{"formula": "monoclinic CdCa₅O₆", "sg": "P2/m", "xc": "r²SCAN", "volume [Å³ per atom]": 14}
{"formula": "trigonal ordered Sn₀.₁₂₅Ge₀.₆₂₅Si₀.₂₅", "sg": "P3m1", "case": "neutral silicon vacancy (V_Si) (next to 1 Ge and 3 Sn), 32-site supercell", "xc": "GGA-PBE", "mean outward shift of the defect site's first shell of neighbours [Å]": -0.216, "largest shift of a host atom [Å]": 0.301}
{"formula": "high-temperature tetragonal niobyl phosphate", "case": "neutral phosphorus vacancy (V_P), 28-site supercell", "xc": "GGA-PBEsol", "calculated widest gap near the Fermi level [eV]": 2.179, "calculated gap between filled and empty levels [eV]": 0.000}
{"formula": "rhombohedral GaAl₂ScO₆", "sg": "R3", "case": "neutral scandium-on-gallium antisite (Sc_Ga), 40-site supercell", "xc": "r²SCAN", "mean outward shift of the defect site's first shell of neighbours [Å]": 0.065, "largest shift of a host atom [Å]": 0.094}
{"formula": "rock-salt magnesium selenide", "xc": "MACE-MPA-0+D3(BJ) (machine-learned potential)", "volume [Å³ per atom]": 20}
{"formula": "monoclinic PtIrSi₂", "sg": "P2₁/m", "case": "neutral silicon-on-iridium antisite (Si_Ir), 32-site supercell", "xc": "GGA-PBE", "mean outward shift of the defect site's first shell of neighbours [Å]": 0.000, "largest shift of a host atom [Å]": 0.207}
{"formula": "orthorhombic TaTiSi₄", "sg": "Amm2", "xc": "GGA-PBE", "density of states within about 0.4 eV of the Fermi level [states/eV per atom]": 0.404}
{"formula": "trigonal ordered Sn₀.₂₅Si₀.₇₅ (101̄0) surface", "sg": "P3̄m1", "case": "H-passivated thin film, t = 14.0 Å", "xc": "LDA", "remark": "doubtful: it includes the strain energy of another functional's geometry", "surface energy relative to the bulk and H2 molecules [J/m²]": -0.003}
{"formula": "orthorhombic PdHfSi", "sg": "Pnma", "case": "scandium substituting for hafnium (Sc_Hf), with 25% scandium", "xc": "GGA-PBEsol", "lattice constant a [Å]": 6.515, "lattice constant b [Å]": 3.857, "lattice constant c [Å]": 7.547, "mean distance from the doped site to its 15 nearest neighbours [Å]": 3.025, "change in volume per atom [%]": 0.433}
{"formula": "tetragonal NiPtSi₂", "sg": "P4mm", "xc": "r²SCAN", "calculated band gap [eV]": 0.0}
{"formula": "hexagonal trisodium bismuthide (0001) surface", "sg": "P6₃/mmc", "case": "slab thickness = 9.6 Å", "xc": "LDA", "ionization potential [eV]": 2.6}
{"formula": "trigonal Al₅GaSb₆", "sg": "P3m1", "xc": "GGA-PBEsol", "calculated widest gap near the Fermi level [eV]": 0.617, "calculated gap between filled and empty levels [eV]": 0.617}
{"formula": "In4TeSSe2", "sg": "Cm", "case": "sheet, 1 layer", "xc": "PBE+D3(BJ)", "mean distance to the nearest neighbour [Å]": 2.644, "height between the outermost atoms [Å]": 5.618, "lattice constant a [Å]": 4.066, "lattice constant b [Å]": 7.014}
{"formula": "AlB2-type yttrium diboride (112̄0) surface", "case": "slab thickness = 11.5 Å", "xc": "GGA-PBEsol", "surface energy [J/m²]": 2.3}
{"formula": "monoclinic Zr₄CN₃", "sg": "C2/m", "xc": "SevenNet-0 (machine-learned potential)", "volume [Å³ per atom]": 13}
{"formula": "orthorhombic copper antimony disulphide (100) surface", "sg": "Pnma", "case": "slab thickness = 15.0 Å", "xc": "PBE+D3(BJ)", "remark": "doubtful: it includes the strain energy of another functional's geometry", "surface energy [J/m²]": 0.7}
{"formula": "CdSbS2Cl", "sg": "Pnma", "case": "(001) surface, 6.4 Å film", "xc": "PET-OMat-S (machine-learned potential)", "surface energy [J/m²]": 0.3}
{"formula": "alpha-ytterbium(II) hydride (001) surface", "case": "slab thickness = 9.8 Å", "xc": "HSE06", "remark": "4f levels left out", "calculated smallest direct gap [eV]": 3.826}
{"formula": "tetragonal Si₃C", "sg": "P4̄m2", "case": "neutral silicon self-interstitial (Siᵢ), Si-rich limit, 32-atom supercell", "xc": "BLYP", "remark": "doubtful: it includes the strain energy of another functional's geometry", "formation energy [eV]": 3.2}
{"formula": "AlN", "sg": "F-43m", "measured": "band gap = 5.34 eV (zincblende)", "xc": "HSE06@PBE", "calculated widest gap near the Fermi level [eV]": 4.586, "calculated gap between filled and empty levels [eV]": 4.586}
{"formula": "cubic Y₄P₂S₃", "sg": "P4̄3m", "xc": "GGA-PBE", "volume [Å³ per atom]": 30}
{"formula": "rock-salt silver monochloride", "sg": "Fm3̄m", "case": "copper substituting for silver (Cu_Ag), 1-in-16 replacement", "xc": "GGA-PBEsol", "remark": "doubtful: it includes the strain energy of another functional's geometry", "substitution energy [eV]": 0.3}
{"formula": "orthorhombic Ta₂TiSi₆ (001) surface", "sg": "C222", "case": "slab thickness = 19.7 Å", "xc": "GGA-PBEsol", "work function [eV]": 4.2}
{"formula": "andalusite (Al₂SiO₅)", "case": "neutral oxygen vacancy (V_O) (site 2 of 4), supercell size: 32 atoms, reference: pure elements", "xc": "WC", "remark": "doubtful: it includes the strain energy of another functional's geometry", "formation energy [eV]": 5.8}
{"formula": "tetragonal InYN₂ (110) surface", "sg": "P4/mmm", "case": "slab thickness = 9.5 Å", "xc": "GGA-PBE", "density of states within about 0.2 eV of the Fermi level [states/eV per atom]": 0.051}
{"formula": "Mg2HgZn2Te5", "sg": "R3m", "case": "(11-20) surface, 9.0 Å film", "xc": "GGA-PBE", "surface energy [J/m²]": 0.2}
{"formula": "monoclinic ordered Sn₀.₂₅Ge₀.₃₇₅Si₀.₃₇₅", "sg": "Cm", "xc": "GFN1-xTB (tight binding)", "bulk modulus [GPa]": 71}
{"formula": "cubic Ga₃BP₄", "sg": "P4̄3m", "xc": "GGA-PBEsol", "remark": "doubtful", "mean electronic relative permittivity": 11.16, "long-wavelength refractive index (mean over directions)": 3.341}
{"formula": "tetragonal ordered In₀.₅Al₀.₂₅Ga₀.₂₅Sb", "sg": "I4̄2m", "xc": "GGA-PBEsol", "longitudinal speed of sound in a polycrystal [km/s]": 3.832, "transverse speed of sound in a polycrystal [km/s]": 2.126, "elastic Debye temperature [K]": 222.9}
{"formula": "trigonal ordered IrPdGe₀.₅Si₀.₅ (112̄0) surface", "sg": "P3m1", "case": "slab thickness = 4.1 Å", "xc": "LDA", "density of states within about 0.2 eV of the Fermi level [states/eV per atom]": 0.790}
{"formula": "TaNbN2", "sg": "Imm2", "xc": "GGA-PBE", "formation energy [eV per atom]": -1.2}
{"formula": "monoclinic indium orthoniobate (001) surface", "sg": "P2/c", "case": "slab thickness = 10.4 Å", "xc": "SevenNet-l3i5+D3(BJ) (machine-learned potential)", "surface energy [J/m²]": 1.4}